DFT results

With B2GP-PLYP-D3(BJ)//ωB97X-D3(BJ), we obtain for the gas-phase ion-pair formation e⁻ + SiMe2(iPr) → SiMe(iPr)⁺ + CH3⁻ + e⁻ (remark: not checked against measurements) a thermochemical threshold energy at 0 K of 10.19 eV. Calculations on the dipolar dissociation (DD) channel e⁻ + SiH$_2$Br → H⁻ + [SiHBr]⁺ + e⁻ (gas phase) with B2GP-PLYP-D3(BJ)//ωB97X-D3(BJ) (remark: not checked against measurements) yield a thermochemical threshold energy at 0 K of 10.87 eV. With B2GP-PLYP-D3(BJ)//ωB97X-D3(BJ), we obtain for gas-phase dissociative attachment (e + SnCl(OH)$_2$ → OH⁻ + SnCl(OH)) (remark: not checked against measurements) a thermochemical threshold energy at 0 K of -0.05 eV. Calculations on the gas-phase ion-pair formation e⁻ + NiHCl → NiH⁺ + Cl⁻ + e⁻ with PBE0-D3(BJ)//ωB97X-D3(BJ) (remark: not checked against measurements) yield a thermochemical threshold energy at 0 K of 8.45 eV. Calculations on the gas-phase dissociative electron attachment e⁻ + InCl(NEtMe) → In(NEtMe) + Cl⁻ with ωB97M-V//ωB97X-D3(BJ) (remark: not checked against measurements) yield a thermochemical threshold energy at 0 K of -1.12 eV. Calculations on the gas-phase dissociative electron attachment e⁻ + Zn(allyl)Cl → ZnCl + allyl⁻ with CCSD(T)//ωB97X-D3(BJ) (remark: not checked against measurements) yield a thermochemical threshold energy at 0 K of 2.18 eV. Calculations on the gas-phase DEA reaction CFBr$_2$I + e⁻ → CFBrI + Br⁻ with PBE0-D3(BJ)//ωB97X-D3(BJ) (remark: not checked against measurements) yield a thermochemical threshold energy at 0 K of -0.86 eV. With PBE0-D3(BJ)//ωB97X-D3(BJ), we obtain for the gas-phase dissociative ionization e⁻ + S(OH)(OEt) → S(OH)⁺ + OEt + 2 e⁻ (remark: not checked against measurements; a structure keeps a stray imaginary mode) a thermochemical threshold energy at 0 K of 11.95 eV. With r²SCAN-D4//ωB97X-D3(BJ), we obtain for the gas-phase dissociative electron attachment e⁻ + GaHCl2 → GaHCl + Cl⁻ (remark: not checked against measurements) a thermochemical threshold energy at 0 K of 0.72 eV. Calculations on the gas-phase reaction e + Rh(NO) → Rh⁺ + NO + 2e with PBE0-D3(BJ)//ωB97X-D3(BJ) (remark: not checked against measurements; an atom's spin-orbit lowering may be too small) yield a thermochemical threshold energy at 0 K of 9.95 eV. Calculations on the MoHF⁺ + F + 2e⁻ channel in electron ionization of gaseous MoHF$_2$ with PBE0-D3(BJ)//ωB97X-D3(BJ) (remark: not checked against measurements) yield a thermochemical threshold energy at 0 K of 13.81 eV. Calculations on the gas-phase dissociative electron attachment e⁻ + AlCl(OEt) → AlCl⁻ + OEt with ωB97M-V//ωB97X-D3(BJ) (remark: not checked against measurements; a structure keeps a stray imaginary mode) yield a thermochemical threshold energy at 0 K of 2.55 eV.